DFT results

Calculations on RhAuO2 [P6_3/mmc, No. 194] with r²SCAN (remark: doubtful: two programs disagree under PBEsol) yield an E_f of -0.7 eV atom⁻¹.
Calculations on a neutral iron-site vacancy (V_Fe) (next to 2 Co, 6 Fe and 4 Ni) in Ni3Co3Fe4 [Pm, No. 6] (40-atom cell, from the pure elements) with r²SCAN yield a ΔEf of 1.6 eV.
With PBEsol, we obtain for trigonal dilithium hexafluorozirconate(10-11) (6.3 Å film) a VBM depth below vacuum of 9.8 eV.
Calculations on the neutral zinc self-interstitial (Zn_i) in GaZnCr4S8 [I-4m2, No. 119] (28-atom cell) with LDA yield a near-Fermi-level density of states (DOS, window half-width ≈ 0.4 eV) of 0.333 states/eV per atom, an electron spin polarization in an energy window around EF of 17.47 %, a total spin moment per cell of 24.48 Bohr magnetons and a highest spin moment of any atom of 3.401 Bohr magnetons.
Calculations on HfCa3Sr3O8 [C2/m, No. 12] with PBEsol yield an electron band mass of 0.67 m₀.
Calculations on manganese at the gold position (Mn_Au) in Au2Nb [P6/mmm, No. 191] (1 in 18) with PET-OMat-S (machine-learned potential) yield a substitutional energy of 0.5 eV.
With LDA, we obtain for the (0001) surface of CaHfO3 [R-3] (10.1 Å film) a VBM depth below vacuum of 4.5 eV.
With r²SCAN, we obtain for the (0 0 1) surface of BaTiO3 (barium titanium oxide) [C2/c, No. 15] (11.9 Å film) an electron affinity (EA) of 1.4 eV. As measured, BaTiO3 (phase not stated) has an electron affinity of 3.82 eV (conduction band minimum relative to vacuum).